Compound; Symmetry; Method; Remark; Net moment [μB/atom]
In2MoO6; C2/c; r2SCAN; -; 0.00
MnScN2; Pmc2_1; r2SCAN; -; 0.00
CsCr3Se4; P6/mmm; r2SCAN; the magnetic order is undecided; 0.00
GdFeO3-type BaZrS3; -; HSEsol; -; 0.00